We ran r²SCAN+rVV10 on the rubidium sodium titanium bromide RbNaTiBr6 [No. 149] and found that its nearest neighbours (Ti–Br) is 2.52 Å, its nearest neighbours (Na–Br) is 2.90 Å and its nearest neighbours (Rb–Br) is 3.36 Å.
We ran r²SCAN+U on CoSc2TiO6 [R3] and found that its nearest neighbours (Ti–O) is 1.90 Å, its nearest neighbours (Co–O) is 2.03 Å and its nearest neighbours (Sc–O) is 2.04 Å.
We ran r²SCAN+rVV10 on the barium platinum arsenide BaPtAs2 [No. 10] and found that its nearest neighbours (Pt–As) is 2.51 Å and its nearest neighbours (Ba–Pt) is 3.16 Å.
We ran DFT (r2SCAN) on SrNiAl2 [Cmcm] and found that its nearest neighbours (Ni–Al) is 2.46 Å and its nearest neighbours (Sr–Ni) is 3.03 Å.